Relaxed structures from a DFT study of H2O adsorbed on Si-terminated IrSi(011) (axes b < a < c) precovered with 15.3 Si per nm²

They can include metastable forms and reference structures, such as a clean host or a free molecule. Learned potentials proposed many of the starting structures, and made any amorphous part.

A slab (H2Ir48OSi72), relaxed in rev-vdW-DF2 with the first 48 atoms held:
123
Lattice="13.176 0 0 -5.5698 11.9409 0 0 0 25" pbc="T T F"
Si 6.923 2.416 6
Si -0.296 2.818 6
Si 2.237 5.401 6
Si 8.194 5.803 6
Si -2.449 8.386 6
Si 3.507 8.788 6
Si 6.04 11.371 6
Si -1.179 11.774 6
Ir 0.398 0.6 6.788
Ir 4.62 2.107 6.788
Ir 8.888 3.585 6.788
Ir -0.066 5.092 6.788
Ir 4.201 6.571 6.788
Ir 8.423 8.078 6.788
Ir -0.485 9.556 6.788
Ir 3.737 11.063 6.788
Ir 6.696 0.194 7.05
Ir 10.963 1.672 7.05
Ir 2.009 3.179 7.05
Ir 6.277 4.657 7.05
Ir -2.677 6.164 7.05
Ir 1.59 7.643 7.05
Ir 5.812 9.15 7.05
Ir -3.096 10.628 7.05
Si 2.703 0.961 7.837
Si 8.66 1.364 7.837
Si 11.193 3.947 7.837
Si 3.973 4.349 7.837
Si 6.506 6.932 7.837
Si -0.713 7.334 7.837
Si 1.82 9.917 7.837
Si 7.777 10.319 7.837
Si 12.434 0.724 8.916
Si 5.215 1.126 8.916
Si 7.747 3.709 8.916
Si 0.528 4.111 8.916
Si 3.061 6.694 8.916
Si 9.018 7.096 8.916
Si -1.625 9.68 8.916
Si 4.331 10.082 8.916
Ir 10.131 0.415 9.704
Ir 1.222 1.894 9.704
Ir 5.444 3.401 9.704
Ir 9.712 4.879 9.704
Ir 0.758 6.386 9.704
Ir 5.025 7.864 9.704
Ir -3.929 9.371 9.704
Ir 0.339 10.849 9.704
Ir -1.367 2.989 9.906
Ir 3.319 0.024 10.033
Ir 7.525 1.506 10.006
Ir 2.822 4.484 9.967
Ir 7.101 5.971 10.037
Ir -1.826 7.491 9.988
Ir 2.436 8.949 9.978
Ir 6.644 10.447 9.957
Si 9.517 2.664 10.636
Si 3.492 2.318 10.729
Si -1.146 5.247 10.727
Si 7.297 8.266 10.737
Si 0.186 8.6 10.734
Si -4.557 11.609 10.742
Si 4.812 5.617 10.757
Si 2.605 11.226 10.767
Si 0.144 2.08 11.793
Si 8.512 4.991 11.801
Si 1.362 5.502 11.848
Si 3.933 8.005 11.841
Si -3.342 8.387 11.83
Si 5.164 11.32 11.787
Si 6.027 2.453 11.865
Si -0.784 11.004 11.855
Ir 11.006 1.686 12.415
Ir -2.683 6.164 12.54
Ir 6.747 0.232 12.715
Ir 5.871 9.209 12.704
Ir -3.088 10.632 12.662
Ir 4.066 1.243 12.792
Ir 8.351 2.677 12.753
Ir 2.026 3.302 12.799
Ir 3.679 5.775 12.828
Ir 7.871 7.189 12.825
Ir 1.663 7.734 12.781
Ir -1.054 8.692 12.776
Ir -0.595 4.324 12.929
Ir 6.295 4.684 12.897
Ir 3.251 10.222 12.863
Ir 7.459 11.735 12.874
Si 10.324 3.855 13.381
Si 9.167 0.522 13.572
Si 1.773 0.981 13.617
Si 4.354 3.51 13.64
Si 8.202 9.481 13.603
Si 0.866 9.974 13.594
Si -0.408 6.573 13.663
Si 5.599 6.94 13.686
Si 11.934 1.312 14.624
Si 0.483 3.109 14.785
Si 7.963 4.044 14.77
Si 9.633 5.811 14.81
Si 1.832 6.691 15.007
Si 2.624 8.898 15.048
Si 4.971 9.082 14.963
Si -2.814 10.177 15.028
Si 2.446 4.397 15.06
Si 6.609 10.774 15.112
Si 6.671 0.4 15.162
Si 4.642 1.521 15.238
Si 7.972 7.404 15.345
Si -0.914 8.839 15.322
Si 5.902 4.928 15.389
Si 8.605 1.799 15.517
Si -1.613 4.449 15.562
Si 2.681 0.443 15.668
Si -0.329 6.607 16.121
Si 0.927 10.15 16.148
Si 8.405 9.53 16.18
Si 4.262 3.58 16.34
Si 5.8 7.123 16.251
Si 10.817 2.248 16.555
H 0.938 1.303 17.309
O 1.632 0.606 17.389
H -4.422 11.679 17.491

A slab (H2Ir48OSi72), relaxed in rev-vdW-DF2 with the first 48 atoms held:
123
Lattice="13.176 0 0 -5.5698 11.9409 0 0 0 25" pbc="T T F"
Si 6.923 2.416 6
Si -0.296 2.818 6
Si 2.237 5.401 6
Si 8.194 5.803 6
Si -2.449 8.386 6
Si 3.507 8.788 6
Si 6.04 11.371 6
Si -1.179 11.774 6
Ir 0.398 0.6 6.788
Ir 4.62 2.107 6.788
Ir 8.888 3.585 6.788
Ir -0.066 5.092 6.788
Ir 4.201 6.571 6.788
Ir 8.423 8.078 6.788
Ir -0.485 9.556 6.788
Ir 3.737 11.063 6.788
Ir 6.696 0.194 7.05
Ir 10.963 1.672 7.05
Ir 2.009 3.179 7.05
Ir 6.277 4.657 7.05
Ir -2.677 6.164 7.05
Ir 1.59 7.643 7.05
Ir 5.812 9.15 7.05
Ir -3.096 10.628 7.05
Si 2.703 0.961 7.837
Si 8.66 1.364 7.837
Si 11.193 3.947 7.837
Si 3.973 4.349 7.837
Si 6.506 6.932 7.837
Si -0.713 7.334 7.837
Si 1.82 9.917 7.837
Si 7.777 10.319 7.837
Si 12.434 0.724 8.916
Si 5.215 1.126 8.916
Si 7.747 3.709 8.916
Si 0.528 4.111 8.916
Si 3.061 6.694 8.916
Si 9.018 7.096 8.916
Si -1.625 9.68 8.916
Si 4.331 10.082 8.916
Ir 10.131 0.415 9.704
Ir 1.222 1.894 9.704
Ir 5.444 3.401 9.704
Ir 9.712 4.879 9.704
Ir 0.758 6.386 9.704
Ir 5.025 7.864 9.704
Ir -3.929 9.371 9.704
Ir 0.339 10.849 9.704
Ir -1.365 2.993 9.915
Ir 3.322 0.024 10.011
Ir 7.526 1.504 9.998
Ir 2.82 4.489 9.958
Ir 7.103 5.971 10.038
Ir -1.829 7.48 9.998
Ir 2.433 8.951 9.967
Ir 6.648 10.456 9.954
Si 9.516 2.668 10.645
Si 3.466 2.326 10.71
Si 7.302 8.263 10.726
Si 0.185 8.598 10.724
Si -4.553 11.62 10.723
Si -1.154 5.238 10.759
Si 4.805 5.622 10.762
Si 2.615 11.22 10.769
Si 0.165 2.074 11.815
Si 8.525 4.974 11.812
Si 1.376 5.502 11.849
Si 3.917 8.009 11.828
Si -3.347 8.339 11.84
Si -0.796 10.989 11.83
Si 5.167 11.328 11.791
Si 6.018 2.475 11.854
Ir 11.015 1.686 12.397
Ir -2.69 6.125 12.592
Ir 5.868 9.195 12.625
Ir -3.102 10.636 12.578
Ir 6.705 0.228 12.691
Ir 4.058 1.241 12.732
Ir 8.301 2.678 12.727
Ir 1.655 7.761 12.746
Ir 2.022 3.311 12.8
Ir 3.662 5.796 12.839
Ir 7.872 7.187 12.817
Ir -1.078 8.696 12.752
Ir 7.467 11.723 12.843
Ir 6.267 4.712 12.876
Ir 3.261 10.251 12.897
Ir -0.592 4.344 13.014
Si 10.33 3.727 13.536
Si 9.158 0.559 13.569
Si 8.201 9.498 13.62
Si 0.866 9.974 13.588
Si 1.835 0.923 13.71
Si 4.344 3.507 13.651
Si -0.371 6.62 13.669
Si 5.588 6.986 13.669
Si 12.043 1.282 14.601
Si 7.877 4.138 14.727
Si 0.529 3.071 14.796
Si 9.549 5.886 14.819
Si 4.986 9.239 14.882
Si 1.9 6.773 14.983
Si -2.825 10.434 15.005
Si 6.498 0.433 15.117
Si 2.426 4.435 15.075
Si 2.639 8.991 15.098
Si 4.418 1.473 15.224
Si 6.669 10.875 15.223
Si -0.968 8.989 15.266
Si 8.372 1.885 15.416
Si 5.835 5.013 15.391
Si 7.945 7.512 15.35
Si -1.455 4.917 15.485
Si 10.628 2.782 15.85
Si 2.399 0.608 16.031
Si -0.207 6.859 16.162
Si 5.749 7.24 16.202
Si 8.469 9.622 16.171
Si 0.887 10.218 16.154
Si 4.245 3.578 16.301
H 0.39 1.159 17.657
O -0.517 1.36 17.977
H -0.38 1.826 18.82

A slab (H2Ir48OSi72), relaxed in rev-vdW-DF2 with the first 48 atoms held:
123
Lattice="13.176 0 0 -5.5698 11.9409 0 0 0 25" pbc="T T F"
Si 6.923 2.416 6
Si -0.296 2.818 6
Si 2.237 5.401 6
Si 8.194 5.803 6
Si -2.449 8.386 6
Si 3.507 8.788 6
Si 6.04 11.371 6
Si -1.179 11.774 6
Ir 0.398 0.6 6.788
Ir 4.62 2.107 6.788
Ir 8.888 3.585 6.788
Ir -0.066 5.092 6.788
Ir 4.201 6.571 6.788
Ir 8.423 8.078 6.788
Ir -0.485 9.556 6.788
Ir 3.737 11.063 6.788
Ir 6.696 0.194 7.05
Ir 10.963 1.672 7.05
Ir 2.009 3.179 7.05
Ir 6.277 4.657 7.05
Ir -2.677 6.164 7.05
Ir 1.59 7.643 7.05
Ir 5.812 9.15 7.05
Ir -3.096 10.628 7.05
Si 2.703 0.961 7.837
Si 8.66 1.364 7.837
Si 11.193 3.947 7.837
Si 3.973 4.349 7.837
Si 6.506 6.932 7.837
Si -0.713 7.334 7.837
Si 1.82 9.917 7.837
Si 7.777 10.319 7.837
Si 12.434 0.724 8.916
Si 5.215 1.126 8.916
Si 7.747 3.709 8.916
Si 0.528 4.111 8.916
Si 3.061 6.694 8.916
Si 9.018 7.096 8.916
Si -1.625 9.68 8.916
Si 4.331 10.082 8.916
Ir 10.131 0.415 9.704
Ir 1.222 1.894 9.704
Ir 5.444 3.401 9.704
Ir 9.712 4.879 9.704
Ir 0.758 6.386 9.704
Ir 5.025 7.864 9.704
Ir -3.929 9.371 9.704
Ir 0.339 10.849 9.704
Ir -1.367 2.997 9.913
Ir 3.325 0.03 10.029
Ir 7.524 1.505 10.001
Ir 2.822 4.486 9.967
Ir -1.828 7.483 10.004
Ir 2.435 8.955 9.973
Ir 6.648 10.453 9.967
Ir 7.108 5.975 10.053
Si 9.511 2.674 10.643
Si 3.49 2.322 10.726
Si 7.306 8.263 10.744
Si 0.183 8.606 10.728
Si -4.545 11.615 10.717
Si -1.16 5.245 10.763
Si 4.81 5.623 10.76
Si 2.608 11.226 10.768
Si 0.144 2.111 11.786
Si 8.545 4.992 11.823
Si 1.382 5.518 11.841
Si 3.939 8.021 11.832
Si -3.333 8.359 11.845
Si 5.161 11.324 11.785
Si 6.011 2.473 11.861
Si -0.789 11.012 11.851
Ir 11.015 1.689 12.387
Ir -2.68 6.147 12.629
Ir -3.089 10.629 12.634
Ir 6.728 0.235 12.71
Ir 8.31 2.688 12.731
Ir 5.872 9.211 12.678
Ir 4.058 1.269 12.8
Ir 2.016 3.329 12.809
Ir 3.672 5.801 12.842
Ir 1.671 7.759 12.751
Ir -1.048 8.703 12.778
Ir 7.464 11.723 12.835
Ir 6.28 4.721 12.895
Ir 7.879 7.204 12.858
Ir 3.261 10.252 12.889
Ir -0.592 4.354 13.018
Si 9.171 0.561 13.562
Si 1.76 0.989 13.587
Si 4.347 3.54 13.641
Si 10.338 3.718 13.552
Si 8.199 9.5 13.606
Si 0.882 9.979 13.589
Si -0.342 6.623 13.682
Si 5.592 6.984 13.691
Si 12.036 1.292 14.592
Si 7.891 4.128 14.735
Si 0.51 3.107 14.813
Si 9.556 5.886 14.839
Si 5.001 9.205 14.937
Si 1.952 6.763 14.977
Si -2.793 10.186 14.994
Si 6.607 0.387 15.138
Si 2.441 4.425 15.082
Si 2.663 8.991 15.096
Si 4.632 1.569 15.244
Si 6.669 10.868 15.184
Si -0.874 8.901 15.303
Si 8.427 1.885 15.426
Si 5.859 5.009 15.415
Si 7.934 7.477 15.396
Si -1.435 4.922 15.479
Si 2.699 0.446 15.632
Si 10.641 2.782 15.886
Si -0.126 6.807 16.203
Si 5.742 7.22 16.247
Si 8.447 9.591 16.212
Si 0.934 10.197 16.205
Si 4.251 3.62 16.364
O 1.871 0.512 17.531
H -4.136 11.56 17.641
H 2.532 0.612 18.246

A slab (H2Ir48OSi72), relaxed in rev-vdW-DF2 with the first 48 atoms held:
123
Lattice="13.176 0 0 -5.5698 11.9409 0 0 0 25" pbc="T T F"
Si 6.923 2.416 6
Si -0.296 2.818 6
Si 2.237 5.401 6
Si 8.194 5.803 6
Si -2.449 8.386 6
Si 3.507 8.788 6
Si 6.04 11.371 6
Si -1.179 11.774 6
Ir 0.398 0.6 6.788
Ir 4.62 2.107 6.788
Ir 8.888 3.585 6.788
Ir -0.066 5.092 6.788
Ir 4.201 6.571 6.788
Ir 8.423 8.078 6.788
Ir -0.485 9.556 6.788
Ir 3.737 11.063 6.788
Ir 6.696 0.194 7.05
Ir 10.963 1.672 7.05
Ir 2.009 3.179 7.05
Ir 6.277 4.657 7.05
Ir -2.677 6.164 7.05
Ir 1.59 7.643 7.05
Ir 5.812 9.15 7.05
Ir -3.096 10.628 7.05
Si 2.703 0.961 7.837
Si 8.66 1.364 7.837
Si 11.193 3.947 7.837
Si 3.973 4.349 7.837
Si 6.506 6.932 7.837
Si -0.713 7.334 7.837
Si 1.82 9.917 7.837
Si 7.777 10.319 7.837
Si 12.434 0.724 8.916
Si 5.215 1.126 8.916
Si 7.747 3.709 8.916
Si 0.528 4.111 8.916
Si 3.061 6.694 8.916
Si 9.018 7.096 8.916
Si -1.625 9.68 8.916
Si 4.331 10.082 8.916
Ir 10.131 0.415 9.704
Ir 1.222 1.894 9.704
Ir 5.444 3.401 9.704
Ir 9.712 4.879 9.704
Ir 0.758 6.386 9.704
Ir 5.025 7.864 9.704
Ir -3.929 9.371 9.704
Ir 0.339 10.849 9.704
Ir -1.369 2.987 9.91
Ir 6.649 10.458 9.939
Ir 3.321 0.026 10.025
Ir 7.524 1.503 10.016
Ir 2.819 4.478 9.964
Ir 7.095 5.96 10.021
Ir -1.827 7.492 9.987
Ir 2.423 8.945 9.972
Si 9.518 2.658 10.641
Si 3.49 2.312 10.748
Si -1.145 5.246 10.729
Si 7.322 8.257 10.684
Si 0.176 8.603 10.741
Si -4.551 11.614 10.713
Si 4.805 5.607 10.757
Si 2.608 11.218 10.783
Si 0.15 2.102 11.791
Si 8.508 4.978 11.794
Si 3.868 7.982 11.815
Si -3.359 8.377 11.835
Si 5.163 11.335 11.787
Si 6.024 2.446 11.866
Si 1.351 5.501 11.851
Si -0.785 11.014 11.857
Ir 11.018 1.688 12.434
Ir -2.688 6.159 12.525
Ir 5.857 9.165 12.525
Ir -3.107 10.622 12.62
Ir 6.739 0.228 12.741
Ir 4.059 1.258 12.835
Ir 8.347 2.674 12.754
Ir 2.024 3.303 12.818
Ir 3.657 5.778 12.826
Ir 7.854 7.172 12.776
Ir 1.641 7.748 12.779
Ir -1.07 8.71 12.783
Ir 7.454 11.72 12.793
Ir -0.598 4.331 12.94
Ir 6.279 4.689 12.88
Ir 3.271 10.229 12.919
Si 10.321 3.853 13.399
Si 9.18 0.539 13.59
Si 1.733 0.977 13.609
Si 5.582 6.972 13.646
Si 8.12 9.503 13.572
Si 0.866 9.97 13.621
Si 4.349 3.531 13.668
Si -0.426 6.585 13.666
Si 11.973 1.276 14.639
Si 7.932 4.087 14.748
Si 0.462 3.112 14.797
Si 9.617 5.836 14.794
Si 4.981 9.301 14.757
Si 1.853 6.705 14.996
Si -2.782 10.224 14.981
Si 2.424 4.394 15.09
Si 2.644 8.911 15.095
Si 6.684 0.416 15.188
Si 4.673 1.551 15.262
Si 7.926 7.428 15.284
Si -0.912 8.864 15.339
Si 5.888 5.005 15.389
Si 8.577 1.855 15.498
Si 6.555 10.897 15.545
Si -1.628 4.485 15.56
Si 2.694 0.485 15.688
Si -0.311 6.63 16.107
Si 8.445 9.535 16.094
Si 5.727 7.237 16.154
Si 0.927 10.167 16.17
Si 4.278 3.613 16.334
Si 10.766 2.325 16.488
O 5.931 11.322 17.42
H 11.27 0.382 17.473
H 6.608 11.125 18.1

A slab (H2Ir48OSi72), relaxed in rev-vdW-DF2 with the first 48 atoms held:
123
Lattice="13.176 0 0 -5.5698 11.9409 0 0 0 25" pbc="T T F"
Si 6.923 2.416 6
Si -0.296 2.818 6
Si 2.237 5.401 6
Si 8.194 5.803 6
Si -2.449 8.386 6
Si 3.507 8.788 6
Si 6.04 11.371 6
Si -1.179 11.774 6
Ir 0.398 0.6 6.788
Ir 4.62 2.107 6.788
Ir 8.888 3.585 6.788
Ir -0.066 5.092 6.788
Ir 4.201 6.571 6.788
Ir 8.423 8.078 6.788
Ir -0.485 9.556 6.788
Ir 3.737 11.063 6.788
Ir 6.696 0.194 7.05
Ir 10.963 1.672 7.05
Ir 2.009 3.179 7.05
Ir 6.277 4.657 7.05
Ir -2.677 6.164 7.05
Ir 1.59 7.643 7.05
Ir 5.812 9.15 7.05
Ir -3.096 10.628 7.05
Si 2.703 0.961 7.837
Si 8.66 1.364 7.837
Si 11.193 3.947 7.837
Si 3.973 4.349 7.837
Si 6.506 6.932 7.837
Si -0.713 7.334 7.837
Si 1.82 9.917 7.837
Si 7.777 10.319 7.837
Si 12.434 0.724 8.916
Si 5.215 1.126 8.916
Si 7.747 3.709 8.916
Si 0.528 4.111 8.916
Si 3.061 6.694 8.916
Si 9.018 7.096 8.916
Si -1.625 9.68 8.916
Si 4.331 10.082 8.916
Ir 10.131 0.415 9.704
Ir 1.222 1.894 9.704
Ir 5.444 3.401 9.704
Ir 9.712 4.879 9.704
Ir 0.758 6.386 9.704
Ir 5.025 7.864 9.704
Ir -3.929 9.371 9.704
Ir 0.339 10.849 9.704
Ir -1.365 2.993 9.914
Ir 3.322 0.024 10.011
Ir 7.526 1.504 9.998
Ir 2.82 4.489 9.958
Ir 7.103 5.971 10.038
Ir -1.83 7.479 9.998
Ir 2.433 8.951 9.968
Ir 6.648 10.456 9.955
Si 9.516 2.668 10.645
Si 3.466 2.326 10.71
Si 7.302 8.263 10.726
Si 0.185 8.598 10.723
Si -4.553 11.619 10.722
Si -1.153 5.237 10.76
Si 4.805 5.622 10.762
Si 2.615 11.22 10.769
Si 0.165 2.073 11.815
Si 8.525 4.974 11.812
Si 1.376 5.502 11.849
Si 3.918 8.009 11.829
Si -3.347 8.338 11.84
Si -0.796 10.988 11.83
Si 5.167 11.327 11.791
Si 6.017 2.474 11.854
Ir 11.015 1.685 12.396
Ir -2.691 6.124 12.593
Ir 5.868 9.196 12.629
Ir -3.102 10.635 12.577
Ir 6.705 0.228 12.69
Ir 4.058 1.24 12.732
Ir 8.301 2.677 12.727
Ir 1.655 7.76 12.745
Ir 2.022 3.311 12.8
Ir 3.663 5.796 12.839
Ir 7.872 7.186 12.817
Ir -1.077 8.695 12.751
Ir 7.467 11.723 12.841
Ir 6.267 4.712 12.875
Ir 3.26 10.251 12.895
Ir -0.592 4.343 13.015
Si 10.331 3.725 13.536
Si 9.158 0.558 13.569
Si 8.201 9.497 13.62
Si 0.866 9.973 13.587
Si 1.835 0.922 13.71
Si 4.344 3.507 13.651
Si -0.371 6.619 13.669
Si 5.588 6.984 13.67
Si 12.041 1.28 14.6
Si 7.877 4.136 14.727
Si 0.53 3.069 14.796
Si 9.549 5.885 14.819
Si 4.986 9.235 14.886
Si 1.9 6.773 14.983
Si -2.825 10.434 15.004
Si 6.498 0.432 15.117
Si 2.425 4.434 15.075
Si 2.639 8.991 15.097
Si 4.418 1.473 15.224
Si 6.668 10.873 15.222
Si -0.968 8.989 15.266
Si 8.372 1.884 15.416
Si 5.835 5.011 15.391
Si 7.946 7.512 15.35
Si -1.455 4.916 15.485
Si 10.627 2.781 15.85
Si 2.4 0.607 16.03
Si -0.207 6.859 16.162
Si 5.751 7.238 16.203
Si 8.469 9.622 16.17
Si 0.887 10.218 16.153
Si 4.245 3.578 16.301
H 0.375 1.079 17.65
O -0.547 1.224 17.959
H -0.451 1.566 18.864
